Calculated properties

SrPd2Al in Pmmn, (010) facet, 13.7 Å slab by DFT (PBEsol) -> work function 3.72 eV
ZrCuAl in P-62m, (10-10) facet, 11.3 Å slab by r2SCAN meta-GGA -> work function 3.54 eV
CoNi2B in Cmcm, (110) facet, 12.9 Å slab by HSE06 hybrid DFT (remark: doubtful) -> work function 4.63 eV
La5P4As, (001) slab, film thickness ~11 Å, {110}-oriented with respect to the parent cubic axes by PBEsol+SOC -> work function 3.32 eV
SrGa5 in P6/mmm, (11-20) facet, 4.6 Å slab by optB88-vdW -> work function 4.02 eV
Hf2S2SeTe in Pm, 2D sheet, 1 monolayer by rev-vdW-DF2 (remark: doubtful) -> work function 5.22 eV
ScNiC2 in P4/nmm, (100) facet, 10.0 Å slab by DFT-LDA -> work function 3.96 eV
Sc3Te2Se2 in C2/m, (001) surface, 13.6 Å film by r2SCAN meta-GGA -> work function 4.34 eV
Co2Pd2Ni in R3m, (11-20) facet, 3.9 Å slab by DFT (PBEsol) -> work function 4.68 eV
Sm2OS2 in P21/c, (010) facet, 3.5 Å slab by DFT (PBEsol) -> work function 5.04 eV
HfZrRuRh in F-43m, (110) surface, 9.1 Å film by HISS+SOC -> work function 4.34 eV
ThPtIn in P-62m, (10-10) facet, 19.5 Å slab by r2SCAN meta-GGA -> work function 3.18 eV
Hf5VRu4 in P4/mmm, (110) surface, 4.5 Å film by DFT (PBEsol) (remark: not the ground state; doubtful) -> work function 4.07 eV
La2Pd6P in R-3m, (0001) facet, 11.3 Å slab by optB88-vdW -> work function 4.41 eV
Sc4IrCoNi2 in R-3m, (11-20) facet, 4.4 Å slab by r2SCAN meta-GGA -> work function 3.43 eV
TiNb5Mo6 in Immm, (001) surface, 6.8 Å film by HSE06 hybrid DFT -> work function 4.75 eV
Ni6Zn2N, (111) slab, roughly 12 angstroms thick, using the ordered phase's crystallographic axes by DFT (PBEsol) -> work function 5.33 eV
Zr2Co2Al in P4/mbm, (100) facet, 3.4 Å slab by DFT (PBEsol) -> work function 3.31 eV
GdPd2Si in Pnma, (100) surface, 11.0 Å film by DFT (PBEsol) -> work function 4.51 eV
Ta2VC2 in R-3m, (11-20) surface, 7.7 Å film by DFT (PBEsol) -> work function 3.70 eV
HfZrGa2 in I41md, (110) facet, 5.4 Å slab by r2SCAN meta-GGA -> work function 4.83 eV
Ti4Al3 in P63/m, (0001) facet, 11.2 Å slab by DFT-LDA -> work function 4.49 eV
Ta6Mo in I4/mmm, (001) facet, 11.5 Å slab by WC -> work function 3.20 eV
CaAg3In in I4mm, (100) facet, 6.2 Å slab by r2SCAN meta-GGA -> work function 3.39 eV